Q: What does r2SCAN+rVV10 give for the reaction RuO3(OH)* + H2 → RuHO2(OH)2* on amorphous HfO2 with 6.7 OH per nm², carrying the product of O-H* + RuO4 → O-RuO3(OH)* (1.19 nm² cell) (remark: not checked against measurements; its electronic state is in doubt; one patch of a glass that a learned potential made; other bonds change too)?
A: The ΔE‡ (from the adsorbed state) is 1.90 eV and the ΔE‡ relative to the separated reactants is 1.78 eV.

Q: What does DD-PBE0 on HSE06 geometries give for a Ga-for-Sn substitution (GaSn) in rutile tin dioxide (charge 0, spin 1/2, about C2v symmetry, nucleus: Sn with 6 O at 2.05 to 2.08 Å, 4.19 Å from the atom with the most spin, mean of 4 alike) (remark: the isotropic part lacks core polarization)?
A: The a_iso(¹¹⁹Sn) is 8.46 MHz and the anisotropic ¹¹⁹Sn hyperfine coupling constant b (A∥ = a + 2b) is -0.39 MHz.

Task: estimate the r2SCAN+rVV10 with HSE06 band edges + a hydrogenic model with r2SCAN's band mass result for an Au-for-Sn substitution (AuSn) in romarchite (tin monoxide) (in the growth that favours it most, with chemical potentials relative to the elements of -0.32 eV for Au and 0 eV for Sn) (remark: an unsure finite-size correction; not converged with the cell's size; not checked against measurements).
Answer: defect formation energy at the valence band maximum (q = 0) 2.96 eV

Q: What does DFT-r2SCAN give for an In atom (neighbours O at 2.07, 2.12, 2.18 and 2.34 Å; nearest metal Ga at 3.28 Å; 2.12 Å from the defect) with the most spin in its sphere at an O vacancy holding one H (charge 0; as H on metal; the missing O was bonded to 4 In; nearest metals In at 2.1 Å, In at 2.2 Å, In at 2.6 Å, In at 2.7 Å and Ga at 3.6 Å) in a-InGaZnO4 at a low density of 5.53 g/cm³ (remark: not checked against measurements; a learned potential made the glass; this method's Ga and In couplings were 30 to 70% too small in two measured radicals; the isotropic part lacks core polarization; this form is never the stable one in HSE06)?
A: The isotropic hyperfine constant A_iso of ¹¹⁵In is 2727 MHz, the principal ¹¹⁵In hyperfine coupling constant of least magnitude is 2638 MHz, the ¹¹⁵In A-tensor principal value (middle by absolute value) is 2642 MHz and the largest-magnitude principal value of the ¹¹⁵In hyperfine tensor is 2902 MHz.

Q: What does r2SCAN-D4/SMD//B3LYP-D4 give for the H3PO4-aided breaking of the Si-Si bond by H2O under aqueous conditions in silicon modeled as the cluster Si(SiH3)2(OH)-SiH3 (3 further explicit waters, etchant at 1 mol/L, direct path with no adduct) (remark: this method missed its lab check)?
A: The maximum Gibbs energy rise from the reactants or any minimum to a later transition state at 25 °C is 118.9 kJ mol⁻¹ and the per-bond log10 TST rate (rate in s⁻¹) for 1 M etchant at T = 25 °C is -8.0.

Q: What does DFT-HSE06 give for a V_O–N complex (2 N in place of 2 O next to the vacancy) near the a-SiO2/a-InGaZnO4 interface in model 2 (1.3 Å into the amorphous InGaZnO4 from interface 2) (remark: one site in one model; a lower structure may be missing; a nearby site is lower; a lower state of another sort isn't counted; the defect moves or rebonds away from this site; includes a wider rearrangement of the stack; an unsure charge correction; not checked against measurements)?
A: The passivation reaction energy (exothermic negative), chemical potentials from N2 and O2 molecules, Fermi level at midgap of amorphous InGaZnO4 is 8.18 eV.

Task: estimate the r2SCAN+rVV10 + harmonic transition-state theory on rescaled rev-vdW-DF2 geometries and vibrations result for outward H diffusion at Mo(110) (the most weakly bound atom of an adsorbed layer of 14.3 H atoms/nm² (8 per cell), with the others left on the surface, from its most stable site up to 2.15 Å deep to that on the surface, no tunneling) (remark: not checked against measurements; rough, as the saddle is mainly a motion of other atoms; the saddle leads to a state with another adatom moved).
Answer: log10 k (k in s⁻¹) at 200 °C 12.3, log10 k (k in s⁻¹) at 300 °C 12.5 and log10 k (k in s⁻¹) at 400 °C 12.6

Q: What does DFT-r2SCAN give for a Zn atom (bonded to 4 O; 3.96 Å from the defect) at interstitial H (charge -1; as a hydroxyl; nearest metals Zn at 2.3 Å, Ga at 2.3 Å, Ga at 2.5 Å, Ga at 3.2 Å and Zn at 3.3 Å) in amorphous Ga-Zn oxide (Ga:Zn = 1:1) (remark: not checked against measurements; a learned potential made the glass; it may ionize in a larger cell; metals trap two of the electrons, and in HSE06 such forms are almost never as stable as charge +1; includes a lasting rearrangement of the glass; without the cell's charged background, about 0.2 eV higher per unit of positive charge; with the core hole its sign may differ)?
A: The ΔEB(Zn 1s, initial state) with respect to the pristine-film Zn average is 0.07 eV and the change in the atom's initial-state Zn 1s binding energy on introducing the defect is -0.23 eV.

Q: What does RPBE//rev-vdW-DF2 give for rhodium silicide(001) surface (Pnma) (outer planes as cut: Si/Si/Rh/Rh at depths of 0.0/0.7/1.7/2.3 Å, axes: 5.6 × 3.1 × 6.4 Å) (remark: not checked against measurements)?
A: The vacuum work function is 4.63 eV.

Task: estimate the DFT-PBEsol result for the band of the O-H stretch of weakly hydrogen-bonded OH bonded to Si (one mode per cell) at the reacting site after the step Mo(CO)6 → Mo(CO)5* + CO on α-cristobalite SiO2(101) surface with 4.9 single silanol groups per nm² (1.6 nm² cell) (remark: the product may have lower forms).
Answer: avg. bond length (stretching bonds) 0.973 Å

Q: What does scalar-relativistic LDA give for an isolated pair of neutral S and W atoms (lowest electronic state found, spin-unrestricted) (remark: unlike r2SCAN's)?
A: The net unpaired electron count at an internuclear distance of 2 Å is 2.

Task: estimate the harmonic transition-state theory on r2SCAN+rVV10//rev-vdW-DF2 result for adsorbed Ti(CH3)F3 + adsorbed H → adsorbed TiF3 + adsorbed CH4 on Al-terminated Al3Ti(110) (remark: the same calculation in rev-vdW-DF2 missed its lab check on barriers; may include the slab's own magnetism).
Answer: 300 °C reverse rate constant per site at unit coverages, log10(k/s⁻¹) 3.8